DFT results

## CuAl (No. 12), 0.2 at.% excess Al, cell with β = 125°
RPBE + transition-state theory with r²SCAN vibrations results
remark: the same calculation in r2SCAN missed its lab check on diffusion in compounds; leaves out a mechanism that could be faster; a lower path may exist
diffusion activation energy Q of Cu along [010] for net transport, not tracer diffusion, at 300 °C: 1.24 eV
log10 of the mass-transport (non-tracer) diffusion coefficient of Cu along the b axis in cm²/s at 100 °C: -19.8
log10 of the mass-transport (non-tracer) diffusion coefficient of Cu along the b axis in cm²/s at 300 °C: -13.9
log10 of the mass-transport (non-tracer) diffusion coefficient of Cu along the b axis in cm²/s at 400 °C: -12.3

## Cu₃Al (No. 59), 0.2 at.% excess Al, with the a axis shorter than b
r²SCAN + transition-state theory with r²SCAN vibrations results
remark: this method missed its lab check on diffusion in compounds; leaves out a mechanism that could be faster; a lower path may exist
-d ln D/d(1/k_BT) at 300 °C, D being the net-transport (not tracer) diffusivity of Cu along a: 1.83 eV
base-10 logarithm of the net-transport diffusion coefficient of copper along [100], as distinct from its tracer value, in cm²/s at 100 °C: -26.8
base-10 logarithm of the net-transport diffusion coefficient of copper along [100], as distinct from its tracer value, in cm²/s at 300 °C: -18.2
base-10 logarithm of the net-transport diffusion coefficient of copper along [100], as distinct from its tracer value, in cm²/s at 400 °C: -15.8
a-axis diffusion prefactor D_0 for net transport of copper, not tracer: 0.009 cm²/s
V_a of D_Cu parallel to the a-axis (net-transport diffusivity, not tracer): 0.83 atomic volumes

## copper dialuminide (CuAl₂) (No. 140), 0.2 at.% excess Cu
PBEsol + transition-state theory with r²SCAN vibrations results
remark: the same calculation in r2SCAN missed its lab check on diffusion in compounds; a lower path may exist
Arrhenius activation energy of the basal-plane mass-transport diffusion coefficient of Cu (not the tracer coefficient) at 300 °C: 1.99 eV
common logarithm of the basal-plane net-transport diffusivity (not the tracer value) of copper in cm²/s at 100 °C: -28.2
common logarithm of the basal-plane net-transport diffusivity (not the tracer value) of copper in cm²/s at 300 °C: -19.0
common logarithm of the basal-plane net-transport diffusivity (not the tracer value) of copper in cm²/s at 400 °C: -16.4